Calculated properties

crystal & symmetry & method & plasma frequency [eV] & rms Fermi velocity [×10⁵ m/s] & resistivity times mean free path [×10⁻¹⁶ Ω m²] & lowest plasma frequency [eV] & highest plasma frequency [eV] & resistivity times mean free path along best axis [×10⁻¹⁶ Ω m²] \\
\hline
Ag7Ga3Zn2 & P2/m & r2SCAN meta-GGA & 6.41 & 9.88 & 12.6 & 6.13 & 6.74 & 10.6 \\